compound	space group	functional	shear modulus [GPa]	Young's modulus [GPa]
CaNiO2	R-3m, no. 166	DFT (r2SCAN)	88	222
Cu2O3	Fdd2, no. 43	r2SCAN+U	55	141
TcRu	Pmma, no. 51	DFT (r2SCAN)	191	481
MgAgAs-type YAuPb	-	r2SCAN+rVV10	40	104
ZnSiAs2	Pmc21	r2SCAN+rVV10	47	117
Ba10HgPtV6O24	P3, no. 143	r2SCAN+U	25	65
Ti3B2N2	R-3m	DFT (r2SCAN)	226	534
LiPd2Si	Fm-3m	DFT (r2SCAN)	50	134
Bi4Ni2O9	P21/c	r2SCAN+U	56	147
NaY3Se4	I4/mmm, no. 139	DFT (r2SCAN)	42	106
Cs3(P2O2F10)(PF6)	P-1	r2SCAN+rVV10	10	26
Ti2O2Te	P4_2/nmc, no. 137	r2SCAN+U	48	127
ordered GeSe0.875S0.125	P-1, no. 2	r2SCAN+rVV10	20	50
Ni2HgIn	Fm-3m, no. 225	DFT (PBEsol)	36	99
BeAl2Se4	Fd-3m	DFT (PBEsol)	47	117
HfTiTa2Al3	P-6m2, no. 187	DFT (r2SCAN)	101	248
ScZrN2	P4_2/mmc, no. 131	DFT (r2SCAN)	179	430
LiBa2InTe3	P63mc	r2SCAN+rVV10	16	40
Cu4AlSi	P2_1/m, no. 11	DFT (r2SCAN)	73	189
GdSiBO5	P2_1/c, no. 14	DFT (r2SCAN)	80	202
Be2GeSiN4	Pmn21	DFT (r2SCAN)	174	415
LaZnAl3As4O	P3m1, no. 156	DFT (PBEsol)	42	108
K4Cu6O5	P-62c	r2SCAN+U	12	31
Sr11GaSb9	Iba2	r2SCAN+rVV10	24	58